Within r2SCAN+rVV10, the (110) facet of Li2MgBr4 [Cmmm, no. 65] is found to have an E_surf of 0.27 J m⁻². Within r2SCAN+rVV10, Tl6Te3S [C2/m, no. 12] is found to have an average volume per atom of 32.3 Å^3/atom. Within Boltzmann equation in r2SCAN+rVV10, chalcopyrite MgGeAs2 is found to have a r2SCAN BTE coherent share of κ_lat at 300 K of 1.03 %, a max/min LTC anisotropy at 300 K (DFT-r2SCAN + BTE) of 1.12, a lattice thermal conductivity along the least conductive direction at 300 K (BTE, r2SCAN) of 14.29 W m⁻¹ K⁻¹, a mean relative spectral width of the phonon modes at 300 K from Boltzmann transport theory at the r²SCAN level of 0.64 % and a mean κ_lat at T = 300 K obtained by solving the phonon Boltzmann equation with r2SCAN force constants of 14.85 W m⁻¹ K⁻¹. K6Ti2O7 [P2_1/c, no. 14] was studied in DFT (r2SCAN), where its bulk elastic modulus equals 37 GPa. Zr4BN2 [Cmcm, no. 63] was studied in anisotropic Eliashberg theory in r2SCAN, where its anisotropic Eliashberg Tc (r2SCAN, with any spin-orbit correction) equals 0.2 K. Within phonons at Γ and the response to a field (r2SCAN+U), La2MgNiO6 [R-3] is found to have a static dielectric constant used in AMSET of 23.2 and an effective polar phonon energy of 50 meV. Within r2SCAN+rVV10, In2SeS [P-6m2, no. 187] is found to have a shear modulus G of 16 GPa and a Young's modulus of 41 GPa. Within hybrid DFT (HSE06), SrSmCoO4 [I4mm, no. 107] is found to have an E_f of -2.57 eV atom⁻¹. Within derived from Eliashberg theory (on r2SCAN's linear response, with PBEsol's spin-orbit correction), CaY2Te3 [P-3m1, no. 164] is found to have a thermodynamic critical field μ₀H_c(T = 0 K) of 6 mT. Tm2CdS4 [Fd-3m] was studied in the Bethe-Salpeter equation for an X-ray absorption spectrum (on r2SCAN's bands), where its X-ray absorption cross section at the first maximum of the sulfur K edge from the Bethe–Salpeter equation equals 0.22 Mb. Within DFT-PBEsol, double perovskite La2ZnTiO6 is found to have a D_calc of 6.65 g/cc and a formation energy with respect to competing phases of 5 meV/atom. CuMnPO4 [Cmcm, no. 63] was studied in r2SCAN+U with the gap of HSE06, with independent particles, where its imaginary part of the film's refractive index at 248 nm equals 0.14 and its thin-film refractive index (n) at λ = 248 nm equals 2.06. ZnCl2 [I-42d] was studied in a fit to the RPA's screening (on r2SCAN's bands), where its screening wave vector equals 1.26 Å⁻¹. Zn2TeSe [I-42d, no. 122] was studied in DFT (r2SCAN), where its average volume per atom equals 25.5 Å^3/atom. Within DFT (r2SCAN), KNaGdTaO5 [P4/nmm, no. 129] is found to have a shear modulus G of 43 GPa and a Young's modulus of 110 GPa. Within r2SCAN+rVV10, Dy3Mg8 [R-3m] is found to have a D_calc of 4.21 g/cc, a formation energy with respect to competing phases of 19 meV/atom and a N(EF) of 0.48 per eV per atom.